Crystal & Symmetry & Case & Method & Computed E$_{gap}$ [eV] \\
\hline
LuF$_3$ & P6$_3$/mmc, no. 194 & cell parameters taken from NpF$_3$ & r²SCAN & 6.91 \\
TaIr$_3$ & I4/mmm, no. 139 & - & HSEsol & 0.00 \\
Ga4NPAs2 & P-4m2 & - & r²SCAN & 0.37 \\
Li8SnGeO8 & Amm2 & +4.5% shear strain between [010] and [001] & DD-RSH-CAM & 7.12 \\